DFT results

With r²SCAN+D3(BJ), we obtain for La<sub>4</sub>TeSe<sub>3</sub>Cl<sub>4</sub> in Fmm2 (remark: doubtful: the cell and its end members may not have kept one structure) a ΔH<sub>mix</sub> relative to LaSeCl (Pmmn) and LaTeCl (Pmmn) of 17.85 meV/atom.